DFT results

| formula | system | theory | remark | initial-state ΔBE(O 1s) vs. the O mean in the defect-free film [eV] | ΔEB(O 1s, initial state) with respect to the same site in the defect-free cell [eV] |
|---|---|---|---|---|---|
| amorphous InGaZnO₄ | O atom (bonded to 1 In, 1 Ga and 1 Zn; 3.39 Å from the defect) at interstitial H (charge -1; as H on metal; nearest metals Ga at 1.6 Å, Zn at 1.8 Å, Zn at 2.9 Å, Ga at 3.1 Å and Zn at 3.5 Å) | DFT-r2SCAN | not checked against measurements; a learned potential made the glass; usually not the lowest form at this charge; includes a lasting rearrangement of the glass; without the cell's charged background, about 0.2 eV higher per unit of positive charge; with the core hole its sign may differ | -0.50 | -0.17 |